{"formula": "trigonal Ni4PdCo5", "sg": "P3m1", "xc": "DFT (PBEsol)", "density of states within about 0.4 eV of the Fermi level [states/eV per atom]": 1.104, "spin polarisation near the Fermi level [%]": -65.41, "largest spin moment on one atom [μB]": 1.751}
{"formula": "orthorhombic HgCd2SeTe2", "sg": "Imm2", "xc": "rev-vdW-DF2", "calculated band gap [eV]": 0.0}